Relaxed structures from a DFT study of these cases:
- an As vacancy with added NH near the interface of Al2O3 on cation-terminated In0.5Ga0.5As(001)
- an As vacancy near the interface of Al2O3 on cation-terminated In0.5Ga0.5As(001)

They can include metastable forms and reference structures, such as a clean host or a free molecule. Learned potentials proposed many of the starting structures, and made any amorphous part.

A periodic cell (Al58As47Ga28H3In28NO98, charge +1), relaxed in r2SCAN:
263
Lattice="11.849 0 0 0 11.7451 0 0.4268 0.5867 31.418" pbc="T T T"
In 6.536 5.622 0.016
In 0.468 0.109 0.051
Ga 9.107 3.129 0.098
O 7.911 10.603 0.117
Ga 2.669 3.297 0.231
In 11.443 6.6 0.27
In 6.157 0.054 0.45
Ga 8.994 9.275 0.845
Ga 2.923 9.164 0.858
As 4.405 4.717 1.521
As 7.676 1.796 1.666
As 10.286 4.697 1.664
As 7.563 7.457 1.749
As 1.706 1.65 1.825
As 1.572 7.45 1.832
As 10.576 10.764 1.894
As 4.456 10.611 2.007
In 0.084 3.204 3.126
In 5.955 3.252 3.084
Ga 9.052 0.348 3.235
Ga 3.136 6.061 3.194
Ga 8.915 6.058 3.246
In 6.032 8.945 3.293
In 0.112 9.096 3.323
Ga 3.04 0.329 3.394
As 7.676 10.514 4.646
As 4.502 1.77 4.729
As 10.353 1.816 4.727
As 1.733 4.606 4.657
As 7.562 4.605 4.704
As 10.335 7.547 4.689
As 4.375 7.562 4.745
As 1.728 10.52 4.802
In 6.075 0.219 6.149
In 0.136 6.101 6.131
Ga 9.001 9.043 6.149
In 0.085 0.283 6.171
Ga 3.089 3.179 6.179
Ga 8.968 3.203 6.194
In 6.019 6.106 6.182
Ga 3.068 9.047 6.237
As 10.371 4.654 7.64
As 7.631 7.588 7.644
As 10.361 10.512 7.634
As 1.727 1.702 7.658
As 7.646 1.693 7.663
As 4.445 4.631 7.672
As 1.699 7.564 7.669
As 4.467 10.513 7.658
Ga 3.084 0.21 9.118
Ga 9.014 0.221 9.113
In 6.065 3.172 9.135
In 11.97 3.176 9.107
Ga 3.074 6.089 9.108
Ga 9.013 6.121 9.096
In 6.037 9.037 9.136
In 11.948 9.05 9.118
As 4.457 1.683 10.579
As 10.4 1.68 10.591
As 1.7 4.661 10.591
As 7.683 4.658 10.612
As 4.45 7.522 10.596
As 10.374 7.557 10.604
As 1.708 10.481 10.619
As 7.656 10.494 10.596
In 6.09 0.251 12.048
Ga 3.084 3.169 11.986
Ga 9.087 3.188 12.048
Ga 3.04 8.929 12.047
In 6.07 6.105 12.101
In 11.978 6.124 12.101
Ga 8.996 9.004 12.051
In 11.973 11.966 12.099
As 4.441 10.433 13.383
As 1.738 1.77 13.508
As 7.702 1.766 13.49
As 4.456 4.566 13.503
As 10.355 10.446 13.527
As 10.498 4.591 13.632
As 7.688 7.541 13.612
As 1.738 7.464 13.687
Ga 3.142 11.954 14.764
Ga 9.062 0.288 14.907
In 5.977 9.04 14.941
In 6.047 3.135 14.991
Ga 9.01 5.955 15.038
In 11.921 8.993 15.044
Ga 3.045 5.769 15.102
In 0.369 3.259 15.198
As 4.524 1.48 16.323
N 2.105 4.407 16.272
As 1.665 10.687 16.26
As 7.437 10.793 16.286
As 4.452 7.423 16.423
As 10.456 1.651 16.489
As 7.652 4.53 16.549
As 10.312 7.496 16.589
H 1.65 4.973 16.995
Ga 2.882 8.957 17.44
Ga 3.066 3.021 17.452
Ga 8.727 9.186 17.509
In 6.454 6.461 17.818
In 0.459 0.54 18.022
Ga 8.924 2.849 17.998
O 1.45 7.986 18.221
In 6.091 0.448 18.29
O 1.563 2.331 18.407
O 7.386 8.204 18.411
In 11.797 6.542 18.552
O 4.286 3.426 18.833
O 7.889 1.526 18.899
H 9.685 3.757 19.005
O 2.849 10.008 19.088
O 8.765 10.212 19.129
O 3.415 6.109 19.474
O 4.296 0.748 19.558
O 0.666 4.807 19.644
Al 1.365 9.075 19.611
Al 4.583 4.891 19.738
O 5.748 10.323 19.67
O 6.104 5.845 19.797
Al 7.232 9.353 19.778
Al 1.133 3.11 19.939
O 11.493 9.368 19.861
O 11.714 11.811 19.958
Al 10.208 10.72 20.135
Al 4.054 10.833 20.134
Al 4.353 2.3 20.517
O 11.658 7.01 20.593
Al 8.035 1.522 20.724
O 6.28 2.246 20.836
O 11.497 2.605 20.759
O 2.566 3.017 20.983
Al 3.108 6.859 20.967
O 2.221 8.341 20.966
O 9.616 0.561 21.092
O 7.198 8.258 21.203
O 4.74 4.049 21.316
Al 0.452 5.547 21.261
Al 6.205 6.75 21.36
Al 10.981 8.45 21.427
O 9.574 9.645 21.443
O 8.575 3.148 21.464
Al 11.461 0.939 21.637
O 3.214 10.645 21.786
Al 10.302 3.334 21.912
Al 6.718 3.728 21.871
O 2.121 5.69 21.934
O 7.366 11.964 21.874
O 4.553 6.97 21.97
O 4.304 1.255 22.121
O 10.949 4.954 22.237
O 1.288 0.971 22.364
Al 3.072 4.114 22.387
O 6.923 5.471 22.356
O 9.884 7.477 22.522
Al 8.47 8.611 22.523
Al 2.172 9.284 22.485
Al 5.992 1.121 22.564
O 0.353 9.118 22.554
Al 9.007 11.513 22.784
Al 2.9 12.139 22.802
O 10.888 11.487 23.025
O 11.038 2.325 23.18
O 6.529 2.721 23.311
Al 10.272 6.086 23.51
O 1.617 3.783 23.568
O 2.896 8.126 23.635
O 4.169 4.773 23.655
O 8.541 10.014 23.689
Al 1.085 2.089 23.779
Al 3.823 6.584 23.799
O 7.598 7.721 23.843
O 8.847 1.207 23.905
Al 11.837 10.293 23.85
Al 7.252 6.021 24.053
O 1.83 10.374 24.078
O 8.944 5.211 24.234
O 6.175 0.482 24.332
O 2.823 1.323 24.336
O 11.775 6.39 24.424
Al 7.336 1.803 24.565
Al 1.198 5.13 24.716
O 5.307 6.821 24.716
Al 10.327 1.684 24.861
Al 2.427 9.008 25.105
Al 8.185 8.964 25.11
O 12.108 1.459 25.2
Al 5.038 4.647 25.218
O 6.798 4.782 25.233
O 2.654 5.952 25.233
O 11.034 9.582 25.238
O 6.364 9.56 25.39
O 9.494 7.578 25.543
O 10.254 3.367 25.739
Al 8.543 4.15 25.69
Al 11.423 7.795 25.705
Al 6.083 11.245 25.818
Al 3.706 1.468 25.872
O 4.637 3.028 25.942
Al 5.417 8.168 25.892
O 7.84 2.525 26.041
O 9.758 0.504 26.231
O 1.264 8.333 26.209
O 3.75 8.757 26.218
O 1.052 4.306 26.286
O 4.576 11.801 26.509
O 8.604 9.706 26.705
Al 10.292 10.52 26.705
Al 0.748 1.058 26.819
O 4.548 5.359 26.888
Al 2.638 5.105 27.012
O 11.16 6.569 27.037
Al 9.394 6.651 27.044
O 2.404 1.491 27.106
Al 11.427 3.674 27.066
O 6.591 7.47 27.071
O 12.103 11.187 27.056
O 8.746 5.036 27.241
O 6.952 12.056 27.176
Al 8.47 1.272 27.334
Al 2.619 8.097 27.599
Al 4.877 3.66 27.718
O 11.553 2.075 27.842
O 1.934 6.453 27.968
Al 7.644 8.831 28.039
Al 5.617 6.326 28.118
O 3.123 3.806 28.194
O 10.839 9.447 28.205
Al 5.435 12.096 28.343
O 4.93 2.083 28.442
Al 12.124 6.204 28.438
O 4.183 7.553 28.405
O 6.07 9.704 28.443
O 8.825 2.651 28.517
O 6.289 4.606 28.457
O 8.88 7.458 28.459
Al 12.224 10.42 28.613
Al 3.097 1.947 28.743
Al 8.035 4.209 28.711
O 11.767 4.492 28.667
O 1.972 9.527 28.684
O 9.253 12.029 28.774
O 3.73 11.895 29.132
Al 10.555 1.419 29.203
Al 5.207 8.556 29.432
Al 10.009 8.467 29.456
O 8.452 9.492 29.524
O 6.203 7.104 29.74
O 11.447 7.175 29.675
O 11.751 11.777 29.711
Al 3.039 10.471 29.761
Al 8.099 11.155 29.775
O 6.544 12.027 29.819
O 1.732 2.125 29.901
Al 0.648 3.531 30.005
O 8.339 4.733 30.429
O 10.897 2.676 30.552
O 4.189 9.372 30.584
H 4.139 3.249 30.675
O 1.498 4.64 31.061
O 10.476 8.806 31.177
O 2.151 10.777 31.248

A periodic cell (Al58As47Ga28H3In28NO98, charge +1), relaxed in r2SCAN:
263
Lattice="11.849 0 0 0 11.7451 0 0.4268 0.5867 31.418" pbc="T T T"
In 0.471 0.126 0.049
In 6.523 5.637 0.013
Ga 9.097 3.146 0.097
O 7.886 10.605 0.133
Ga 2.665 3.321 0.241
In 11.441 6.6 0.268
In 6.14 0.063 0.467
Ga 2.907 9.169 0.843
Ga 8.982 9.28 0.848
As 4.395 4.735 1.525
As 7.663 1.81 1.664
As 10.268 4.71 1.664
As 7.545 7.465 1.747
As 1.696 1.665 1.826
As 1.559 7.462 1.827
As 10.565 10.777 1.884
As 4.431 10.614 2.005
In 0.06 3.21 3.121
In 5.937 3.258 3.083
Ga 9.037 0.357 3.226
Ga 3.114 6.073 3.192
Ga 8.893 6.065 3.245
In 6.008 8.95 3.286
In 0.092 9.105 3.315
Ga 3.019 0.332 3.394
As 1.704 4.618 4.646
As 7.656 10.52 4.63
As 4.481 1.775 4.725
As 10.329 1.824 4.722
As 7.539 4.612 4.703
As 4.351 7.571 4.741
As 10.314 7.555 4.682
As 1.703 10.525 4.8
In 6.056 0.217 6.138
In 0.105 6.105 6.128
Ga 8.973 9.049 6.138
In 11.905 0.288 6.165
Ga 3.055 3.188 6.162
Ga 8.94 3.206 6.191
In 5.987 6.109 6.176
Ga 3.042 9.051 6.235
As 1.693 1.718 7.643
As 10.336 4.659 7.638
As 7.596 7.596 7.629
As 4.445 10.517 7.649
As 10.327 10.519 7.622
As 7.619 1.693 7.658
As 4.406 4.632 7.656
As 1.67 7.565 7.666
Ga 3.062 0.232 9.088
Ga 8.984 0.221 9.112
In 6.014 3.163 9.113
In 11.927 3.174 9.106
Ga 3.038 6.08 9.103
Ga 8.963 6.124 9.084
In 6.003 9.032 9.133
In 11.913 9.058 9.102
As 4.423 1.684 10.582
As 10.363 1.676 10.599
As 1.672 4.64 10.593
As 7.615 4.649 10.586
As 4.419 7.505 10.587
As 10.325 7.567 10.572
As 1.685 10.516 10.569
As 7.61 10.504 10.592
Ga 3.051 3.151 12.01
Ga 8.998 3.173 12.02
Ga 3.012 8.968 11.975
Ga 8.953 9.01 12.03
In 11.989 0.245 12.094
In 6.053 0.257 12.062
In 6.003 6.059 12.114
In 11.921 6.117 12.051
As 4.399 10.423 13.373
As 7.623 1.79 13.53
As 10.386 4.602 13.547
As 10.35 10.463 13.466
As 1.732 1.767 13.581
As 4.348 4.572 13.568
As 7.649 7.515 13.566
As 1.631 7.589 13.562
Ga 9.098 0.314 14.849
Ga 3.059 11.842 14.827
In 5.926 8.975 14.895
Ga 2.856 5.969 14.967
Ga 8.999 5.992 15.029
In 5.975 3.181 15.082
In 0.221 3.317 15.107
In 11.792 8.97 15.052
N 1.615 4.849 16.109
As 7.669 10.543 16.148
As 4.691 1.217 16.316
As 1.595 10.572 16.314
As 4.396 7.399 16.383
As 10.456 1.652 16.499
H 2.27 4.217 16.583
As 7.65 4.543 16.568
As 10.42 7.304 16.631
Ga 2.907 8.916 17.534
Ga 8.853 9.001 17.578
In 0.675 5.885 17.778
In 6.396 6.462 17.811
Ga 8.945 2.871 18.012
In 0.399 0.422 18.052
In 6.53 11.916 18.074
Ga 3.472 1.9 18.185
O 1.471 7.791 18.154
O 7.367 8.193 18.437
O 1.644 2.119 18.515
O 7.949 1.515 18.923
O 4.439 3.258 18.989
H 9.706 3.77 19.019
O 3.228 9.907 18.978
O 8.75 10.216 19.101
O 3.426 5.984 19.456
O 4.026 0.82 19.641
O 0.735 4.709 19.566
Al 0.908 8.366 19.69
O 5.902 10.529 19.689
Al 4.623 4.795 19.769
O 6.105 5.814 19.796
O 11.295 9.302 19.8
Al 7.255 9.365 19.796
Al 1.198 3.025 19.981
O 11.689 11.746 19.995
Al 10.165 10.719 20.146
Al 4.102 10.841 20.106
O 11.814 7.1 20.583
Al 4.426 2.286 20.704
Al 8.037 1.498 20.759
O 11.527 2.57 20.752
O 2.255 8.312 20.843
O 6.304 2.194 20.915
Al 3.145 6.823 20.924
O 9.614 0.566 21.103
O 2.611 3.007 21.053
Al 0.472 5.551 21.122
O 7.162 8.268 21.214
O 4.793 4.04 21.399
Al 6.213 6.726 21.351
Al 10.889 8.446 21.435
O 8.588 3.14 21.474
O 9.502 9.676 21.477
Al 11.472 0.91 21.637
O 3.251 10.618 21.753
Al 10.328 3.323 21.884
Al 6.754 3.71 21.918
O 2.121 5.67 21.879
O 7.396 11.934 21.931
O 4.563 6.955 21.95
O 10.966 4.971 22.122
O 4.352 1.174 22.202
O 1.302 0.958 22.369
Al 3.06 4.141 22.424
O 6.955 5.471 22.359
Al 2.172 9.267 22.355
O 9.827 7.452 22.478
O 0.339 9.135 22.481
Al 6.038 1.082 22.641
Al 8.421 8.627 22.551
Al 9.018 11.503 22.811
Al 2.894 12.064 22.839
O 10.893 11.492 23.025
O 11.054 2.347 23.181
O 6.558 2.713 23.363
Al 10.297 6.055 23.435
O 1.619 3.796 23.59
O 2.867 8.125 23.561
O 4.158 4.798 23.682
O 8.546 10.012 23.729
Al 1.106 2.092 23.776
Al 3.816 6.606 23.8
Al 11.858 10.294 23.813
O 8.873 1.211 23.93
O 7.585 7.73 23.867
Al 7.295 6.022 24.045
O 1.852 10.398 24
O 8.978 5.211 24.213
O 2.829 1.319 24.348
O 6.22 0.477 24.391
O 11.758 6.394 24.393
Al 7.373 1.802 24.613
Al 1.191 5.151 24.719
O 5.288 6.842 24.726
Al 10.348 1.709 24.87
Al 2.427 9.016 25.033
Al 8.182 8.97 25.141
O 12.122 1.479 25.201
Al 5.059 4.679 25.222
O 6.824 4.812 25.236
O 2.636 5.995 25.23
O 11.05 9.597 25.209
O 6.371 9.573 25.416
O 9.488 7.606 25.558
O 10.274 3.39 25.743
Al 8.57 4.17 25.694
Al 11.417 7.808 25.68
Al 3.717 1.49 25.88
O 4.652 3.053 25.947
Al 5.414 8.182 25.899
Al 6.101 11.251 25.872
O 7.863 2.554 26.073
O 1.266 8.355 26.156
O 3.743 8.796 26.161
O 9.773 0.528 26.253
O 1.057 4.338 26.294
O 4.593 11.834 26.541
O 8.617 9.736 26.718
Al 10.309 10.538 26.691
Al 0.758 1.082 26.823
O 4.553 5.385 26.883
Al 2.642 5.14 27.007
O 11.172 6.596 27.027
O 12.115 11.206 27.042
O 2.413 1.52 27.114
Al 11.438 3.699 27.076
Al 9.405 6.678 27.054
O 6.612 7.488 27.067
O 8.765 5.06 27.242
O 6.967 12.086 27.213
Al 8.489 1.296 27.363
Al 2.62 8.139 27.551
Al 4.88 3.69 27.719
O 11.565 2.1 27.848
O 1.943 6.497 27.955
Al 7.66 8.854 28.049
Al 5.629 6.35 28.105
O 3.126 3.844 28.194
O 10.85 9.471 28.2
O 4.199 7.601 28.346
O 6.301 4.632 28.444
Al 12.137 6.237 28.431
O 6.089 9.723 28.448
Al 5.436 12.144 28.364
O 4.931 2.125 28.462
O 8.851 2.685 28.531
O 8.89 7.478 28.472
Al 12.233 10.447 28.602
Al 8.044 4.234 28.709
O 11.775 4.526 28.674
O 1.984 9.559 28.652
Al 3.097 1.986 28.753
O 9.254 12.065 28.809
O 3.731 11.932 29.149
Al 10.565 1.448 29.211
Al 5.203 8.578 29.416
Al 10.022 8.495 29.46
O 8.467 9.519 29.529
O 6.179 7.116 29.737
O 11.463 7.207 29.67
Al 3.039 10.495 29.748
O 11.765 11.803 29.7
Al 8.093 11.177 29.788
O 6.537 12.051 29.836
O 1.732 2.161 29.908
Al 0.647 3.565 30.016
O 8.332 4.756 30.43
O 10.902 2.703 30.561
O 4.179 9.385 30.568
H 4.129 3.271 30.681
O 1.496 4.674 31.073
O 10.472 8.812 31.187
O 2.138 10.783 31.231

A periodic cell (Al58As47Ga28H3In28NO98, charge -1), relaxed in r2SCAN:
263
Lattice="11.849 0 0 0 11.7451 0 0.4268 0.5867 31.418" pbc="T T T"
In 6.53 5.648 0.021
In 0.478 0.136 0.061
Ga 9.105 3.157 0.101
O 7.876 10.606 0.137
Ga 2.676 3.332 0.249
In 11.447 6.615 0.273
In 6.143 0.082 0.471
Ga 2.915 9.189 0.849
Ga 8.983 9.29 0.851
As 4.4 4.755 1.521
As 7.666 1.831 1.662
As 10.271 4.727 1.665
As 7.545 7.482 1.749
As 1.698 1.684 1.83
As 1.563 7.484 1.828
As 10.563 10.795 1.88
As 4.432 10.639 2.008
In 0.065 3.233 3.132
In 5.942 3.285 3.091
Ga 9.041 0.38 3.228
Ga 3.122 6.097 3.194
Ga 8.898 6.09 3.251
In 6.013 8.976 3.293
In 0.096 9.132 3.32
Ga 3.021 0.357 3.404
As 1.712 4.648 4.638
As 7.657 10.554 4.622
As 4.483 1.805 4.722
As 10.33 1.849 4.72
As 7.542 4.644 4.702
As 4.353 7.597 4.737
As 10.315 7.585 4.677
As 1.702 10.555 4.801
In 6.062 0.254 6.145
In 0.118 6.142 6.125
Ga 8.976 9.087 6.14
In 11.908 0.32 6.181
Ga 3.06 3.223 6.168
Ga 8.945 3.237 6.197
In 5.992 6.143 6.191
Ga 3.043 9.079 6.241
As 1.695 1.762 7.637
As 10.357 4.692 7.615
As 7.601 7.644 7.62
As 4.445 10.554 7.631
As 10.322 10.554 7.621
As 7.617 1.736 7.652
As 4.404 4.669 7.655
As 1.665 7.604 7.663
Ga 3.061 0.266 9.087
Ga 8.986 0.272 9.123
In 6.016 3.206 9.131
In 11.935 3.22 9.125
Ga 3.033 6.119 9.116
Ga 8.992 6.169 9.063
In 6.003 9.083 9.138
In 11.908 9.097 9.119
As 7.658 4.699 10.534
As 4.418 1.712 10.569
As 10.364 1.728 10.595
As 1.679 4.678 10.605
As 4.406 7.566 10.565
As 10.333 7.598 10.574
As 1.667 10.577 10.555
As 7.609 10.557 10.584
Ga 3.049 3.159 12.039
Ga 9.027 3.255 12.039
In 6.062 6.131 12.036
Ga 2.98 9.02 11.972
Ga 8.959 9.065 12.034
In 6.05 0.306 12.079
In 11.993 0.317 12.118
In 11.927 6.149 12.092
As 4.463 4.615 13.435
As 4.363 10.487 13.354
As 7.635 1.849 13.511
As 7.623 7.598 13.536
As 10.354 10.514 13.454
As 1.667 1.849 13.624
As 10.389 4.657 13.591
As 1.639 7.65 13.559
Ga 9.072 0.339 14.848
Ga 2.992 6.001 14.843
Ga 3.006 11.895 14.823
In 5.891 9.05 14.886
Ga 9.031 6.144 15.043
In 6.001 3.26 15.069
In 11.748 9 15.094
In 0.244 3.499 15.297
N 1.959 4.808 15.933
As 7.543 10.676 16.134
As 4.646 1.313 16.282
H 2.659 4.151 16.302
As 4.427 7.42 16.325
As 1.626 10.547 16.338
As 10.452 1.638 16.469
As 7.701 4.586 16.554
As 10.348 7.444 16.692
Ga 8.744 9.092 17.465
Ga 2.852 8.784 17.559
In 0.554 5.5 17.652
In 6.388 6.47 17.786
In 0.372 0.397 18.025
Ga 8.966 2.855 18.001
O 1.441 7.642 18.11
In 6.436 11.987 18.103
Ga 3.443 1.904 18.184
O 7.288 8.24 18.392
O 1.639 2.032 18.609
O 7.938 1.515 18.93
O 3.383 9.777 18.944
O 4.451 3.211 19.031
H 9.689 3.729 19.054
O 8.74 10.201 19.092
O 3.523 5.968 19.469
O 4.051 0.777 19.615
Al 0.84 8.168 19.632
O 0.874 4.611 19.749
O 5.931 10.561 19.738
Al 4.686 4.758 19.774
O 6.174 5.77 19.792
O 11.284 9.189 19.809
Al 7.249 9.364 19.773
O 11.694 11.643 19.98
Al 1.234 2.942 20.079
Al 10.169 10.627 20.114
Al 4.119 10.793 20.084
Al 4.442 2.231 20.711
O 11.8 7.013 20.68
Al 8.061 1.457 20.754
O 11.533 2.47 20.799
O 2.214 8.247 20.802
O 6.318 2.14 20.938
Al 3.183 6.804 20.907
O 9.63 0.513 21.1
O 2.67 2.912 21.138
Al 0.537 5.489 21.2
O 7.188 8.248 21.2
Al 6.248 6.701 21.33
O 4.843 4.008 21.412
O 8.606 3.094 21.497
Al 10.901 8.396 21.455
O 9.524 9.646 21.496
Al 11.482 0.805 21.59
O 3.223 10.577 21.723
Al 10.351 3.266 21.907
Al 6.768 3.677 21.917
O 4.602 6.957 21.949
O 2.208 5.67 21.954
O 7.426 11.906 21.955
O 4.377 1.09 22.205
O 10.997 4.909 22.173
Al 2.157 9.218 22.3
O 1.292 0.906 22.377
Al 3.11 4.103 22.442
O 6.987 5.446 22.357
O 9.822 7.42 22.511
Al 8.425 8.603 22.548
O 0.34 9.103 22.509
Al 6.061 1.05 22.637
Al 9.039 11.471 22.805
Al 2.893 12.017 22.838
O 10.905 11.47 23.037
O 11.065 2.359 23.252
O 6.573 2.691 23.371
Al 10.321 6.014 23.432
O 2.87 8.112 23.541
O 1.637 3.77 23.598
O 4.191 4.78 23.689
Al 3.817 6.584 23.746
O 8.554 9.986 23.736
Al 1.09 2.068 23.764
Al 11.878 10.28 23.82
O 7.571 7.71 23.875
O 8.895 1.175 23.951
Al 7.345 5.99 24.029
O 1.866 10.394 24.007
O 9.004 5.188 24.234
O 2.841 1.305 24.34
O 6.238 0.46 24.403
O 11.769 6.375 24.406
Al 7.395 1.781 24.609
Al 1.204 5.124 24.715
O 5.25 6.818 24.747
Al 10.364 1.698 24.883
Al 2.437 9.001 25.011
Al 8.182 8.953 25.141
O 12.139 1.459 25.219
Al 5.068 4.732 25.236
O 2.646 5.967 25.233
O 11.06 9.589 25.221
O 6.839 4.825 25.251
O 6.37 9.564 25.427
O 9.488 7.601 25.567
Al 8.575 4.158 25.712
Al 11.424 7.794 25.673
O 10.272 3.373 25.782
Al 3.727 1.504 25.866
Al 5.41 8.169 25.891
Al 6.111 11.246 25.881
O 4.649 3.08 25.956
O 7.863 2.542 26.076
O 1.277 8.343 26.146
O 3.744 8.798 26.16
O 9.786 0.522 26.282
O 1.058 4.331 26.304
O 4.608 11.853 26.549
O 8.619 9.729 26.719
Al 10.318 10.529 26.691
Al 0.775 1.073 26.833
O 4.555 5.399 26.911
Al 2.644 5.14 27.003
O 11.174 6.601 27.037
O 2.428 1.525 27.115
Al 11.448 3.688 27.09
Al 9.408 6.677 27.06
O 6.606 7.492 27.077
O 12.129 11.199 27.056
O 6.979 12.077 27.23
O 8.766 5.061 27.255
Al 8.496 1.296 27.373
Al 2.622 8.142 27.543
Al 4.881 3.699 27.722
O 11.584 2.092 27.867
O 1.946 6.498 27.957
Al 7.659 8.856 28.048
Al 5.626 6.359 28.12
O 3.125 3.848 28.202
O 10.85 9.474 28.21
Al 12.141 6.238 28.436
O 4.194 7.615 28.358
Al 5.439 12.155 28.362
O 4.938 2.136 28.473
O 8.844 2.69 28.539
O 6.302 4.639 28.46
O 8.89 7.479 28.478
O 6.095 9.73 28.459
Al 12.236 10.444 28.614
Al 8.044 4.24 28.718
O 11.778 4.527 28.682
O 1.986 9.558 28.66
Al 3.103 1.993 28.752
O 9.255 12.074 28.835
O 3.735 11.936 29.148
Al 10.58 1.44 29.225
Al 5.205 8.588 29.422
Al 10.021 8.497 29.464
O 8.468 9.522 29.53
O 6.178 7.126 29.747
O 11.465 7.208 29.675
Al 3.043 10.501 29.749
O 11.773 11.799 29.714
Al 8.084 11.178 29.792
O 6.532 12.059 29.842
O 1.741 2.162 29.913
Al 0.658 3.566 30.02
O 8.34 4.769 30.434
O 10.912 2.705 30.567
O 4.186 9.399 30.575
H 4.136 3.275 30.688
O 1.507 4.68 31.071
O 10.475 8.823 31.188
O 2.144 10.794 31.232
